Computed values

N-type carriers in Sr2(NO3)(OH)3 in P-62m was studied in HSE06 with spin–orbit coupling, where its Seebeck coefficient α for a doping density of 1e+18/cm³ at 900 K equals -752 μV/K, its Seebeck coefficient α for a doping density of 1e+19/cm³ at 900 K equals -554 μV/K, its Seebeck coefficient α for a doping density of 1e+20/cm³ at 900 K equals -356 μV/K and its Seebeck coefficient α for a doping density of 1e+21/cm³ at 900 K equals -166 μV/K.
Within r2SCAN with spin–orbit coupling, electrons in C6H5NO7PbS in P-1 (remark: The electrons are so heavy that they may hop rather than move in bands, which the calculation assumes) is found to have a Seebeck coefficient α for a doping density of 1e+18/cm³ at 900 K of -764 μV/K, a Seebeck coefficient α for a doping density of 1e+19/cm³ at 900 K of -566 μV/K, a Seebeck coefficient α for a doping density of 1e+20/cm³ at 900 K of -367 μV/K and a Seebeck coefficient α for a doping density of 1e+21/cm³ at 900 K of -165 μV/K.
N-type carriers in K2PbCr2O8 in R-3m was studied in HSE06 with spin–orbit coupling, where its Seebeck coefficient α for a doping density of 1e+18/cm³ at 900 K equals -710 μV/K, its Seebeck coefficient α for a doping density of 1e+19/cm³ at 900 K equals -511 μV/K, its Seebeck coefficient α for a doping density of 1e+20/cm³ at 900 K equals -313 μV/K and its Seebeck coefficient α for a doping density of 1e+21/cm³ at 900 K equals -126 μV/K.
Holes in sulvanite-type Cu3NbS4 was studied in r2SCAN with spin–orbit coupling, where its Seebeck coefficient α for a doping density of 1e+18/cm³ at 900 K equals 757 μV/K, its Seebeck coefficient α for a doping density of 1e+19/cm³ at 900 K equals 558 μV/K, its Seebeck coefficient α for a doping density of 1e+20/cm³ at 900 K equals 362 μV/K and its Seebeck coefficient α for a doping density of 1e+21/cm³ at 900 K equals 178 μV/K.
N-type carriers in BiTaO4 in Pnc2 was studied in r2SCAN with spin–orbit coupling, where its Seebeck coefficient α for a doping density of 1e+18/cm³ at 900 K equals -772 μV/K, its Seebeck coefficient α for a doping density of 1e+19/cm³ at 900 K equals -574 μV/K, its Seebeck coefficient α for a doping density of 1e+20/cm³ at 900 K equals -376 μV/K and its Seebeck coefficient α for a doping density of 1e+21/cm³ at 900 K equals -184 μV/K.
Holes in KY(BH4)4 in Cmcm was studied in HSE06 with spin–orbit coupling, where its Seebeck coefficient α for a doping density of 1e+18/cm³ at 900 K equals 822 μV/K, its Seebeck coefficient α for a doping density of 1e+19/cm³ at 900 K equals 624 μV/K, its Seebeck coefficient α for a doping density of 1e+20/cm³ at 900 K equals 426 μV/K and its Seebeck coefficient α for a doping density of 1e+21/cm³ at 900 K equals 229 μV/K.
Within r2SCAN with spin–orbit coupling, holes in o-P2O5 (remark: The holes are so heavy that they may hop rather than move in bands, which the calculation assumes) is found to have a Seebeck coefficient α for a doping density of 1e+18/cm³ at 900 K of 914 μV/K, a Seebeck coefficient α for a doping density of 1e+19/cm³ at 900 K of 715 μV/K, a Seebeck coefficient α for a doping density of 1e+20/cm³ at 900 K of 517 μV/K and a Seebeck coefficient α for a doping density of 1e+21/cm³ at 900 K of 320 μV/K.
Within HSE06 with spin–orbit coupling, electrons in Ag3(PF6)F2 in C222 is found to have a Seebeck coefficient α for a doping density of 1e+18/cm³ at 900 K of -602 μV/K, a Seebeck coefficient α for a doping density of 1e+19/cm³ at 900 K of -405 μV/K, a Seebeck coefficient α for a doping density of 1e+20/cm³ at 900 K of -214 μV/K and a Seebeck coefficient α for a doping density of 1e+21/cm³ at 900 K of -63 μV/K.